Computed values

Crystal	Symmetry	Functional	Remark	Energy of mixing ΔE$_{mix}$ (reference states: SnWMoS$_{6}$ and SnWMoSe$_{6}$, both in space group Cm) [meV per atom]
monoclinic SnWMoSe$_{3}$S$_{3}$	Cm	PET-OMat-S (machine-learned potential)	doubtful: it includes the strain energy of another functional's geometry	4.367